DFT results

| Crystal | Space group | Functional | Remark | ΔE_f [eV atom⁻¹] |
|---|---|---|---|---|
| SnGe2Te3 | P2_1/m | r²SCAN | doubtful: it includes the strain energy of another functional's geometry | -0.06 |
| Hf3ZrO2 | C2/m | PBEsol | - | -1.84 |
| HfZrWTiTe8 | C2 | PET-OMat-S (machine-learned potential) | doubtful: it includes the strain energy of another functional's geometry | -0.55 |
| La3Y2 | R-3m | PBEsol | - | 0.01 |
| Rb2TiBr4I2 | C2/m | AM05 | doubtful: it includes the strain energy of another functional's geometry | -1.59 |
| Ga3NPSb | Imm2 | HSE06 | doubtful: it includes the strain energy of another functional's geometry | -0.06 |
| Zn5HgSe4Te2 | P31m | BEEF-vdW | doubtful: it includes the strain energy of another functional's geometry | -0.50 |
| RuIrNi2Al4 | R-3m | r²SCAN+rVV10 | doubtful: it includes the strain energy of another functional's geometry | -0.76 |
| Ti5NbTa2C6 | Amm2 | HSE06 | - | -0.88 |
| Ni2Cu7 | P-31m | r²SCAN | - | 0.02 |
| Mg2Cd2AsSe2I | P1 | HSE06 | - | -0.85 |
| Zn3Sb2O6 | P2_1/c | PBEsol | - | -1.38 |
| TaVMo | P4/nmm | r²SCAN | - | -0.08 |
| La4PSb3 | Cmmm | SevenNet-l3i5 (machine-learned potential) | - | -1.35 |
| NiCuAg5Zn | Pmmm | r²SCAN | - | 0.11 |
| ZrSnSe4 | C2/m | MACE-MPA-0 (machine-learned potential) | doubtful: it includes the strain energy of another functional's geometry | -0.79 |